DFT results

Zr<sub>2</sub>Pt<sub>3</sub>S<sub>3</sub>Se<sub>7</sub> [P3m1], neutral zirconium monovacancy (next to 6 Se), 45-atom cell, from the pure elements; DFT (LDA) (remark: doubtful: it includes the strain energy of another functional's geometry); defect formation energy 7.29 eV
SnSiGe<sub>2</sub> [P3m1], neutral germanium monovacancy (next to 3 Ge and 1 Sn), 36-atom cell, from the pure elements; revPBE (remark: doubtful: it includes the strain energy of another functional's geometry); defect formation energy 1.55 eV
Hf<sub>2</sub>Te<sub>3</sub>S<sub>3</sub>, neutral hafnium monovacancy (site 1 of 2) in a sheet, 32-atom cell, from the pure elements; DFT (r2SCAN) (remark: doubtful: it includes the strain energy of another functional's geometry); defect formation energy 4.54 eV
WC-type NbN [P-6m2], neutral B interstitial, 36-atom cell, N-rich; rev-vdW-DF2 (remark: doubtful: it includes the strain energy of another functional's geometry); defect formation energy 4.78 eV
HfZrO<sub>4</sub> (HZO) [I4<sub>1</sub>/a], neutral zirconium monovacancy, 24-atom cell, from the pure elements; PET-OMat-S (machine-learned potential); defect formation energy 15.93 eV
vacancy-ordered double perovskite rubidium hexabromoplatinate [Fm-3m], neutral bromine monovacancy, 36-atom cell, from the pure elements; DFT (PBE); defect formation energy 1.25 eV
Zn<sub>4</sub>S<sub>2</sub>SeTe [Pm], neutral zinc monovacancy (site 2 of 4), 32-atom cell, from the pure elements; SevenNet-l3i5 (machine-learned potential); defect formation energy 2.02 eV
NbS<sub>2</sub>Cl<sub>2</sub> [C2/m], neutral antisite sulfur on the chlorine sublattice, 30-atom cell, from the pure elements; optB88-vdW (remark: doubtful: it includes the strain energy of another functional's geometry); defect formation energy 1.63 eV